DFT results

formula & case & theory & calculated widest gap in the density of states around E$_F$ [eV] & calculated ε(lowest unoccupied) − ε(highest occupied) [eV] \\
\hline
ordered GaTe$_{0.5}$Se$_{0.5}$ & neutral Se vacancy in a sheet, 32-atom cell & HSE & 1.215 & 1.215 \\